{"formula": "beta-Si3N4", "sg": "P63/m", "case": "Cd on Si's site, charge -2, no free-carrier scattering, 1e20 defects/cm³, averaged over directions", "xc": "PBEsol (partly with r2SCAN force constants) + T-matrix and Boltzmann transport", "remark": "the same calculation in r2SCAN missed its lab check on dopants that give free carriers; the defect's scattering is probably a little low; this method makes the pure crystal's conductivity far too high", "LTC at 300 K with a 20 nm boundary MFP [W/m-K]": 14.6, "LTC at 300 K with a 100 nm boundary MFP [W/m-K]": 23.5, "LTC at 300 K with a 1000 nm boundary MFP [W/m-K]": 31.9}
{"formula": "atomic F adsorbed on Ru(0001) precovered with 13.8 O per nm²", "case": "1.02 nm² cell", "xc": "rev-vdW-DF2", "remark": "this method missed its lab check on clean surfaces", "adsorbate binding energy (negative = attractive) [eV]": -2.77, "coverage-induced change in adsorption energy from the clean surface (positive if weaker) [eV]": 1.51}
{"formula": "a-Ga-Zn-O (cation ratio Ga:Zn = 2:1)", "case": "Ga atom (with a share of the trapped electrons; neighbours O at 1.87, 1.92 and 1.98 Å; nearest metal Ga at 2.56 Å; 1.45 Å from the defect) at an O vacancy (charge 0; the missing O was bonded to 2 Ga and 1 Zn; nearest metals Ga at 1.4 Å, Ga at 1.6 Å, Zn at 2.4 Å, Ga at 3.1 Å and Ga at 3.3 Å)", "xc": "r2SCAN", "remark": "a learned potential made the glass", "sphere-projected s population difference for the same atom (defective minus defect-free)": 0.09}
{"formula": "a-In-Zn-O (cation ratio In:Zn = 2:1)", "case": "In atom (neighbours O at 2.08, 2.10, 2.21, 2.22, 2.30 and 2.33 Å; nearest metal Zn at 2.97 Å; 2.53 Å from the defect) at an O vacancy (charge +2; the missing O was bonded to 3 In and 1 Zn; nearest metals In at 2.0 Å, Zn at 2.4 Å, In at 2.5 Å, In at 2.6 Å and Zn at 3.2 Å)", "xc": "r2SCAN", "remark": "not checked against measurements; a learned potential made the glass; without the cell's charged background, about 0.2 eV higher per unit of positive charge; with the core hole its sign may differ", "ΔE_B(In 1s, initial state) with respect to the pristine-film In average [eV]": 0.20, "In 1s binding energy shift in the initial-state approximation, relative to the same atom without the defect [eV]": 0.44}
{"formula": "Si-C bond-breaking step in wet etching of low-k SiCOH (modeled by the Si(OSiH3)2(OH)-CH3 cluster) by H3PO4 in water", "case": "3 further explicit waters, etchant at 1 mol/L, a second alternative to the lowest path found, dissociative path", "xc": "LC-ωPBE-D3(BJ)/SMD//B3LYP-D4", "remark": "this method missed its lab check; rough, as a constrained structure stands in for a saddle", "maximum Gibbs energy rise from the reactants or any minimum to a later transition state at 25 °C [kJ mol⁻¹]": 194.7}
{"formula": "Si", "case": "Cu at an interstitial site, charge 0, spin 1/2, about Td symmetry, nucleus: Cu with 10 Si at 2.42 to 2.76 Å, part of the defect and with the most spin", "xc": "PBEsol on HSE06 geometries", "remark": "probably depends on the cell's size", "atomic spin population (Voronoi partitioning) [electrons]": 0.092}
{"formula": "gaseous Si(SiH3)F3", "case": "name: trifluoro(silyl)silane", "xc": "binary-encounter-Bethe (BEB) theory on G0W0 levels//ωB97X-D3(BJ)", "remark": "not checked against measurements", "total electron-impact ionization cross section at 15 eV [Å²]": 0.526, "total electron-impact ionization cross section at 20 eV [Å²]": 2.29, "total electron-impact ionization cross section at 30 eV [Å²]": 5.63, "total electron-impact ionization cross section at 50 eV [Å²]": 8.58, "total electron-impact ionization cross section at 70 eV [Å²]": 9.51, "total electron-impact ionization cross section at 100 eV [Å²]": 9.64}
{"formula": "the aqueous cleavage of the Si-N bond of Si(CH3)(NH2)2-NHSiH3 (a cluster model of SiCN) by HF with HCl", "case": "3 further explicit waters, etchant at 1 mol/L, its parts already together, associative path", "xc": "ωB97M-V/C-PCM//B3LYP-D4", "remark": "this method missed its lab check; probably overstates the barrier, as another protonated group would leave first; ωB97M-V's Si-N barriers are far below those from measured etch rates", "maximum Gibbs energy rise from the reactants or any minimum to a later transition state at 25 °C [kJ mol⁻¹]": 61.6, "common logarithm of the transition-state theory (TST) rate per bond per second with 1 molar pre-associated etchant at 25 °C": 2.0}
{"formula": "monoclinic ZrO2", "case": "pair made of N at the O position and Sr at the Zr position, charge +3, at a 3-fold site of O, C1 symmetry, local vibrational mode: the highest of 2", "xc": "HSE06 at r2SCAN's lattice", "remark": "its lab check passed, but had no case like this", "harmonic frequency [cm-1]": 1391}
{"formula": "pristine Ir(111)", "case": "ordered monolayer of the carboxylic acid C7H5F9O2 (R-COOH → RCOO* + ½ H2, R = 1H,1H,2H,2H-perfluorohexyl), packing density 2.24 molecules/nm², 1 per supercell", "xc": "rev-vdW-DF2", "remark": "this kind of calculation missed its lab check; such changes were mostly too negative", "change in work function after coating (Δφ) [eV]": -1.09}
{"formula": "SiO2 on the polar faces of 4H-SiC (model 4)", "case": "C atom (bonded to 1 C at 1.64 Å and 3 Si at 1.90 to 1.94 Å; 1.7 Å from the defect's centre; 1.3 Å into the 4H-SiC from the interface at the Si face (0001) of 4H-SiC) at a regular C-C bond with added F (charge -1; 0.2 Å into the 4H-SiC from the interface at the Si face (0001) of 4H-SiC) in a stack", "xc": "HSE06", "remark": "one small model of the interface; the passivant doesn't stay bonded at the defect", "ground-state IAO charge of C [e]": -0.80}
{"formula": "polar α-In2Se3-type monolayer Ga2Te3 carrying a H-MoTe2 monolayer on top", "case": "2×2 on √3×√3 cells, rotated by 30°, the polar layer strained to fit, as the polar layer's dipole switches from away from H-MoTe2 to toward it", "xc": "r2SCAN+rVV10", "remark": "not checked against measurements", "area-normalized energy change [meV/Å^2]": 1.26, "change in electrostatic potential difference (top vacuum minus bottom vacuum) [V]": 1.615, "change in the valence band offset (H-MoTe2's edge minus the polar layer's) [eV]": -0.746, "change in the conduction band offset (H-MoTe2's edge minus the polar layer's) [eV]": -0.772, "change in the mean electrostatic potential at H-MoTe2's atoms relative to the polar layer's [V]": 0.741}
{"formula": "F_i in amorphous InGaZnO4 generated with a cooling rate of 270 K/ps", "case": "site where it relaxes to a fluoride ion in the -1 charge state, F coordinated to Ga (1.97 Å) and In (2.18 Å), Fermi level at the CBM, relative to ½F2", "xc": "HSE06", "remark": "a learned potential made the glass; not checked against measurements; one site in one model", "defect formation energy, q = -1 [eV]": -3.29}
{"formula": "amorphous mixed oxide of indium, gallium and zinc in the atomic proportions 1:3:2", "case": "Ga atom (with a share of the trapped electrons; neighbours O at 1.88, 1.90 and 2.03 Å; nearest metal Zn at 2.47 Å; 1.57 Å from the defect) at an O vacancy with one H 3.9 Å away (charge -1; as H on metal; the missing O was bonded to 1 Ga and 3 Zn; the metals nearest to the vacant site are Ga at 1.6 Å, Zn at 1.6 Å, Ga at 2.0 Å, Ga at 3.2 Å and Ga at 3.3 Å)", "xc": "r2SCAN", "remark": "such values missed their lab check; a learned potential made the glass; it may ionize in a larger cell; metals trap two of the electrons, and in HSE06 such forms are almost never as stable as charge +1; the sign means little, as η is near 1", "⁷¹Ga C_Q [MHz]": -21.5, "electric field gradient asymmetry parameter": 0.91}
{"formula": "a-In-Ga-O (cation ratio In:Ga = 2:1)", "case": "In atom (with a share of the trapped electrons; neighbours O at 2.10, 2.24 and 2.28 Å; nearest metal Ga at 2.63 Å; 2.55 Å from the defect) at interstitial H (charge -1; as a hydroxyl; nearest metals In at 2.6 Å, In at 2.6 Å, In at 2.6 Å, Ga at 2.8 Å and In at 2.9 Å)", "xc": "LAK ΔSCF on r2SCAN geometries", "remark": "not checked against measurements; a learned potential made the glass; it may ionize in a larger cell; metals trap two of the electrons, and in HSE06 such forms are almost never as stable as charge +1; without the cell's charged background, about 0.2 eV higher per unit of positive charge", "In 3d core-level binding energy shift relative to the In average in the defect-free film [eV]": -0.21}
{"formula": "Ga2O3 (amorphous)", "case": "Ga atom (bonded to 5 O; 3.83 Å from the defect) at an O vacancy (charge 0; the missing O was bonded to 3 Ga; nearest metals Ga at 1.4 Å, Ga at 1.8 Å, Ga at 2.2 Å, Ga at 2.8 Å and Ga at 3.0 Å)", "xc": "HSE06 on r2SCAN geometries", "remark": "such values missed their lab check; a learned potential made the glass; the sign means little, as η is near 1", "⁷¹Ga C_Q [MHz]": 23.1}
{"formula": "heavily As-doped γ-InSe (R3m), [As] = 5.3×10²⁰ cm⁻³ (3.12% of Se sites)", "case": "bulk layered material, dopants in the neutral charge state, periodically repeated, on the site beside 3 In below the midplane of its layer (along z), pristine-host r2SCAN+rVV10 cell, 3m point symmetry, without SOC", "xc": "HSE06 on r2SCAN+rVV10 geometries", "remark": "not checked against measurements; another form is close in energy, and other methods may prefer it", "M_rms·V_cell for dopant scattering of holes (q = 0.52 Å⁻¹, states 0.36 eV from E_v) [eV Å³]": 280}
{"formula": "OH-terminated amorphous Ta2O5 (4.7 OH nm⁻²)", "case": "Ta atom (in Cl3Ta; bonded to 3 Cl, and to 3 O of the surface) of the adsorbed product of the step O-H* + O-TaCl4* → (O)2TaCl3* + HCl (earlier: TaCl5 binds at O-H and loses Cl as HCl), adsorbed at an areal density of 0.79/nm²", "xc": "HSE06 ΔSCF on r2SCAN+rVV10 geometries", "remark": "its lab check passed, but had no case like this; one small patch, and a learned potential made the glass; the surface is metastable, as it has a lower form; its calibration, in a metal, may not carry over; the product may have lower forms; less sure for a transition metal in a compound", "Ta 4f7/2 BE (vs. E_vac of the adsorbate-free surface, one-point calibration to experiment) [eV]": 30.70}
{"formula": "bare, unpassivated (-111) surface of the monoclinic polymorph of HfO2", "case": "surface Hf atom (bonded to 6 O, and to F of the adsorbate; 1.1 Å below the adsorbate-free surface's top heavy atom) beside intact adsorbed ClF3, adsorbed at an areal density of 0.76/nm²", "xc": "r2SCAN ΔSCF on r2SCAN+rVV10 geometries", "remark": "its lab check passed, but had no case like this; its calibration, in a metal, may not carry over; at best metastable, as a reacted form is lower; less sure for a transition metal in a compound", "Hf 4f7/2 BE (vs. E_vac of the adsorbate-free surface, one-point calibration to experiment) [eV]": 21.85}
{"formula": "Ge/Ti co-substituted Pca2₁ Hf0.5Zr0.5O2 (Ge on 3.12% of cation sites, Ti on 3.12% of cation sites)", "case": "no applied stress, Hf15Zr15GeTiO64 quasirandom supercell (one configuration), homogeneous reversal via polar-spacer layer interchange", "xc": "r2SCAN+rVV10", "remark": "this method missed its lab check; another path to the same state is lower; real films switch at far lower fields", "intrinsic coercive field from the maximum slope of the switching path, forward [MV/cm]": 12.0, "theoretical intrinsic coercivity from the steepest slope of the polarization-reversal path, backward [MV/cm]": 12.1}
{"formula": "amorphous mixed oxide of indium, gallium and zinc in the atomic proportions 4:1:1", "case": "O atom (bonded to 3 In; 2.72 Å from the defect) at interstitial H (charge +1; as a hydroxyl; nearest metals In at 2.4 Å, In at 2.6 Å, In at 2.7 Å, Ga at 2.8 Å and Ga at 2.8 Å)", "xc": "LAK on r2SCAN geometries", "remark": "such values missed their lab check; a learned potential made the glass; includes a lasting rearrangement of the glass", "¹⁷O quadrupole coupling C_Q (eQV_zz/h) [MHz]": 5.34}
{"formula": "AlN (aluminum nitride)", "case": "pair made of Ca at the Al position and H at an interstitial site, charge state 0", "xc": "r2SCAN", "remark": "such values missed their lab check, which had only other elements", "Al 2p core-electron binding energy shift ΔCEBE referenced to defect-free bulk (initial-state model, mean of 3 atoms at a distance of 2.1 Å from the defect centre) [eV]": 0.38, "Al 2p core-electron binding energy shift ΔCEBE referenced to defect-free bulk (initial-state model, mean of 3 atoms at a distance of 3.8 Å from the defect centre) [eV]": 0.15}
{"formula": "ZnO (zinc oxide)", "case": "pair made of Ag at the Zn position and Al at the Zn position, charge 0, C1 symmetry, local vibrational mode: the highest of 8, mainly a stretch of O-Al", "xc": "r2SCAN", "squared amplitude of the normalised mass-weighted eigenvector on one O atom at a distance of 1.75 Å from the defect Al": 0.60, "KE(defect Al)/KE(mode)": 0.36, "angle between the c axis and the displacement of the defect Al atom [°]": 67}
{"formula": "reaction H2* + F* → HF* + H* on Mo(321) precovered with 10.8 F per nm²", "case": "1.11 nm² surface supercell", "xc": "r2SCAN+rVV10//rev-vdW-DF2", "remark": "the same calculation in rev-vdW-DF2 missed its lab check on clean surfaces' barriers; it binds differently on the clean surface", "coverage-induced shift of the transition-state energy from its clean-surface value, both relative to the gas phase [eV]": 1.16}
{"formula": "OH-terminated amorphous Al2O3 (7.2 OH nm⁻²)", "case": "intact adsorbed (3-aminopropyl)triethoxysilane, adsorbed at an areal density of 0.45/nm²", "xc": "r2SCAN on r2SCAN+rVV10 geometries", "remark": "one small patch, and a learned potential made the glass; the surface is metastable, as it has a lower form", "ΔE_vac relative to the adsorbate-free surface [eV]": -0.53}
{"formula": "polar orthorhombic (Pca21) ZrO2 with Mg on 6.25% of the cation sites and Ta on 12.5% of the cation sites", "case": "stress-free, one quasi-random Zr26Ta4Mg2O64 cell", "xc": "r2SCAN+rVV10", "average clamped static dielectric constant": 25.8, "static dielectric constant for E ∥ a (long axis), clamped cell": 21.8, "static relative permittivity ε_r along the b axis at constant strain": 27.8, "ε_c at fixed strain (static, polar axis)": 27.7}
{"formula": "reaction Ni(tmeda)Cl2* + SiCl3* → Ni(tmeda)Cl* + SiCl4* on Ni/Si-terminated NiSi(010) (axes b < a < c)", "case": "tmeda: tetramethylethylenediamine", "xc": "rev-vdW-DF2", "transition-state Ni–Cl bond length for the bond being broken [Å]": 2.73, "d_TS(Cl-Si), forming bond [Å]": 2.23, "modulus of the imaginary harmonic frequency of the transition structure on a rigid slab [cm-1]": 91, "transition-state net Bader charge of the adsorbate [e]": -0.48, "zero-point energy correction to the forward activation energy [eV]": 0.00}
{"formula": "otherwise H-terminated Si0.25Ge0.75(001)-(2×1), coherently strained to Si (−3.0% strain)", "case": "reaction Ge2H6(g) → GeH3* + GeH3* (dissociative adsorption) at the two atoms of one dimer (bare Si and bare Si), surface cell area 2.36 nm²", "xc": "r2SCAN+rVV10", "remark": "not checked against measurements; one random arrangement of the alloy", "reactant adsorption energy (negative if bound) [eV]": -0.55, "reaction energy from separated reactants to product [eV]": -2.64}
{"formula": "amorphous In-Ga-Zn oxide (In:Ga:Zn = 1:2:1)", "case": "O atom (neighbours Ga at 1.86 Å (which has 4 O), Ga at 1.86 Å (5 O), In at 2.25 Å (6 O)), defect-free, quenched sample 7", "xc": "HSE06 ΔSCF on r2SCAN geometries", "remark": "not checked against measurements; a learned potential made the glass", "O 1s core-level binding energy shift relative to the O average in the defect-free film [eV]": -0.21}
{"formula": "β-ZrF4(100) with one added ZrF4 unit", "case": "reaction Zr(OCH3)3* + F* + Si(CH3)3(OCH3)(g) → Zr(OCH3)4* + SiF(CH3)3(g) at the added Zr atom (originally bonded to 6 F), 1.54 nm² cell", "xc": "ωB97M-V//r2SCAN+rVV10", "remark": "not checked against measurements", "ΔE of ligand uptake [eV]": -0.26}
{"formula": "interstitial Ge atom in organosilicate glass (SiCOH) with 25% CH2 bridges", "case": "charge: 0, configurational average over supercells", "xc": "HSE06 on r2SCAN geometries", "remark": "not checked against measurements; the glass is a bond-switching model", "migration barrier over 10 Å from the lowest-energy site [eV]": 2.61}
{"formula": "gaseous MoCp2F", "case": "name: bis(cyclopentadienyl)fluoromolybdenum", "xc": "binary-encounter-Bethe (BEB) theory on G0W0 levels//ωB97X-D3(BJ)", "remark": "not checked against measurements", "maximum of the total ionization cross section σ_ion(E) for electron collisions [Å²]": 32.0, "electron energy at the ionization cross section maximum [eV]": 73}